Simulation summary

Q: What does PBEsol give for Ta6NiZn (Pm-3)?
A: The unit cell dimension a is 5.077 angstrom.

Q: What does PBE give for the (110) surface of In6Al (C2/m) (9.6 Å film)?
A: The ⟨d_NN⟩ is 2.979 angstrom, the separation of the film's two opposite outermost atomic planes is 8.599 angstrom and the minimum nearest-neighbour distance is 2.720 angstrom.

Q: What does PBEsol give for Na2TaNbO6 (R3, #146)?
A: The E_f is -2.67 eV atom⁻¹.

Task: estimate the PBE result for ordered Sn0.5Si0.5O2(100) (I-4, #82) (5.3 Å film).
Answer: ⟨d_NN⟩ 1.717 angstrom, separation of the film's two opposite outermost atomic planes 2.576 angstrom and minimum nearest-neighbour distance 1.665 angstrom

Q: What does optB88-vdW give for K2NiF4-type barium orthoplumbate(001) (19.9 Å film)?
A: The electron affinity χ is 2.37 eV.

Task: estimate the r²SCAN result for BeZn2Te3 (Imm2, #44).
Answer: cell volume per atom 26.5 Å^3/atom

Q: What does LDA give for PdNiGe2(100) (Pmn21, #31) (7.0 Å film) (remark: doubtful: it includes the strain energy of another functional's geometry)?
A: The specific surface energy is 1.59 J m-2.

Q: What does MS2 give for CaNiGeH(100) (P4/nmm, #129) (7.9 Å film)?
A: The electronic DOS in a window of about ±0.2 eV centered on the Fermi energy is 0.204 states/eV per atom.